Calculated properties

We ran DFT-r2SCAN on a Ni2SnP(100) slab [Pnma] (Sn-terminated, with Ni beneath) and found that its surface energy is 1.0 J/m².
When V_Zn in 8H-ZnS (Wyck. 2b, frac. coords. 1/3 2/3 0.12) is calculated with r2SCAN with HSE06 band edges (remark: further charges may be stable), the zero phonon line (electron capture at charge -1) is 2.06 eV, the relaxation energy (electron capture at charge -1) is 0.41 eV, the mean phonon energy (electron capture at charge -1) is 29 meV, the lower bound on the Huang Rhys factor (electron capture at charge -1) is 14.2, the classical barrier to nonradiative capture (electron capture at charge -1) is 1.68 eV and the emission peak if radiative (electron capture at charge -1) is 1.65 eV.
We ran DFT-r2SCAN on the (010) surface of La2AuSn2 [C2/m] (ending in La2AuSn2 over La2AuSn2) and found that its surface energy is 1.1 J/m².
We ran r2SCAN with HSE06 band edges on N on S's site in GaPSeS3 [P1] (site 1a at 0.36 0.86 0.26) (remark: further charges may be stable) and found that its emission width at 300 K (electron capture at charge 0) is 0.46 eV.